DFT results

| formula | system | functional | remark | E_B(O 1s) − ⟨E_B(O 1s, defect-free film)⟩ [eV] |
|---|---|---|---|---|
| a-In-Ga-O (cation ratio In:Ga = 1:1) | O atom (neighbours Ga at 1.88 Å (which has 4 O), In at 2.09 Å (6 O), In at 2.21 Å (4 O); 2.35 Å from the defect) at an O vacancy with one H 2.1 Å away (charge -1; as H on metal; the missing O was bonded to 1 In and 2 Ga; the metals nearest to the vacant site are Ga at 1.4 Å, In at 1.7 Å, Ga at 2.5 Å, Ga at 3.4 Å and Ga at 3.4 Å) | LAK ΔSCF on r²SCAN geometries | not checked against measurements; a learned potential made the glass; the structure isn't a minimum in HSE06; metals trap two of the electrons, and in HSE06 such forms are almost never as stable as charge +1; without the cell's charged background, about 0.2 eV higher per unit of positive charge | -0.93 |